Computed values

LAK on r2SCAN geometries run on InGaZnO4 in the amorphous state, O atom (bonded to 2 In and 1 Zn at 1.98 to 2.14 Å), pristine, quenched model 1 (remark: such values missed their lab check; a learned potential made the glass) finished: quadrupole coupling C_Q of ¹⁷O = 3.42 MHz